Simulation summary

| Formula | System | Theory | Remark | Result |
|---|---|---|---|---|
| a-In-Zn-O (cation ratio In:Zn = 1:2) | O atom (bonded to 2 In and 2 Zn; 2.60 Å from the defect) at an O vacancy with two H 4.1 and 4.2 Å away (charge 0; as two H on metals; the missing O was bonded to 4 In; the metals nearest to the vacant site are In at 2.3 Å, In at 2.6 Å, In at 2.6 Å, In at 2.8 Å and Zn at 3.0 Å) | r2SCAN | such values missed their lab check; a learned potential made the glass; the sign means little, as η is near 1 | C_Q (e²qQ/h) of ¹⁷O -2.62 MHz; asymmetry η_Q of the quadrupole coupling tensor 0.97 |
| a-SiC:H with 42 at.% H (modeled as Si40C44H60) | reaction Si-C + CH3OH → Si-OCH3 + H-C of one molecule with one Si-C bond, at one 1.91 Å bond picked for a low transition state, with the attacked Si bonded to 1 H and 3 C, and the leaving C to 1 H and 3 Si at angles of 101°, 103° and 131° to the bond, with the molecule beside it, before it reacts | r2SCAN+rVV10 | the glass is a bond-switching model | Si(attacked)–C(leaving) distance 1.94 Å; distance between the attacked Si and the O of the molecule 2.65 Å; O(molecule)–H(transferred) distance 0.97 Å; interatomic distance between the departing C and the migrating H 3.35 Å |
| surface reaction SiH(CH3)3* → SiH(CH3)2* + CH3* on the (0001) facet of Ru precovered with 2.5 acac nm⁻² | 1.59 nm² cell, acac: acetylacetonate | harmonic transition-state theory on RPBE//rev-vdW-DF2 | the saddle has no imaginary mode on a rigid slab; any barrier to entering the layer is left out; DFT didn't follow the whole path; an earlier saddle may be higher; may be too fast, as any rise to the separated fragments isn't counted | log10(s_r) at 300 °C, with s_r the reactive sticking coefficient without blocking by the layer -23.8 |
| diffusion of Ge along the Rh(111)–α-quartz SiO2(0001) coincidence boundary, SiO2 being O-terminated | 13:4 supercell match, relative rotation 13.9°, with the strain (-1.5% and -1.5%) applied to SiO2 | RPBE | the same calculation in r2SCAN missed its lab check; an idealized interface; metastable, as the host can rebuild around the defect | E_m(Ge_i) along [-101], interstitial or interstitialcy 1.19 eV; E_m(Ge_i) along [1-21], interstitial or interstitialcy 1.19 eV |